rutile PtO₂ (P4₂/mnm) by DFT-r2SCAN => density 11.54 g/cm³, cohesive energy 4.37 eV/atom, states at Fermi level 0.27 per eV per atom [measured: PtO2 (phase not stated): density = 10200 kg/m³, or 10.2 g/cm³ (298 K)]
Na₂BeH₄ (P2₁/m) by r²SCAN+rVV10 => net moment 0.0 μB per atom
BaMg2Ge2 (I4/mmm), (001) surface by DFT-r2SCAN => work function 2.4 eV
crystal of ZnTe grown at anion share 0.25 and a temperature of 950 °C, with arsenic doping of 10^17.9 per cm³ by r²SCAN (remark: in holes, at the solubility limit) => log10 of the doping limit per cm³ 20.41